First-principles data

formula  space group  system  method  result
Hf1 O8 Si2 Ti1  C222  -2.25% uniaxial strain along [010]  HSE06  calculated min. direct gap 4.048 eV
Co1 Ga1 Sr1  P4/nmm  -  PBEsol  E$_{form}$ -0.2 eV atom⁻¹
Al1 C1 Ta1 Ti1  P$\bar{6}$m2  -  PBEsol  mean density of states in a window of roughly ±0.2 eV centred on E$_{F}$ 0.359 states/eV per atom; energy relative to the P63mc phase 1.01 meV atom⁻¹
Na2CuPS4  I-4  -  optB88-vdW  CBM effective mass 0.32 m₀
N2 Nb1 V1  P$\bar{6}$  -  PBEsol  second-order elastic constant C$_{33}$ 847.3 GPa; second-order elastic constant C$_{44}$ 243.8 GPa; Poisson's ratio from the Hill-averaged bulk and shear moduli 0.218; speed of sound (longitudinal, polycrystalline) 9.358 km/s; transverse elastic wave velocity in the polycrystal 5.616 km/s; θ$_{D}$ from the mean sound velocity 871.9 K
Al1 O4 V1  C2/m  -  HSE06  theoretical density 3.591 g/cm³; mean nearest-neighbour (NN) spacing 1.720 Å; unit cell dimension a 9.612 Å; cell length b 8.620 Å; cell parameter along the c axis 6.685 Å; conventional unit cell angle β 108.6 degrees
Al1 Ga1 K2 Te4  I$\bar{4}$2m  -  HSE06  bulk modulus 19 GPa
Ca2 Ga1 Ni1 Pt1  Imm2  -  r²SCAN  E$_{form}$ -0.7 eV atom⁻¹